Formula  Symmetry  Case  Theory  Remark  Surface energy [J m⁻²]
Pb$_{3}$SeTe$_{2}$  C2/c  (0 1 0) facet, 20.2-Å-thick slab  LDA  doubtful: it includes the strain energy of another functional's geometry  0.47